Computed values

r2SCAN + T-matrix and Boltzmann transport predicts that P replacing Be in wurtzite beryllium oxide (No. 186) (defect charge +1, conc. 1E20 cm-3, w/o free-carrier scattering, directional avg.) (remark: this method missed its lab check on dopants that give free carriers) has a LTC at 300 K with the defect modelled solely by its mass difference ΔM of 221 W/(m·K).